DFT results

r²SCAN+rVV10 run on SnTiO₄ (space group Cmmm, #65), (100) facet finished: semilocal IP = 7.49 eV, semilocal electron affinity χ = E_vac − EC = 5.27 eV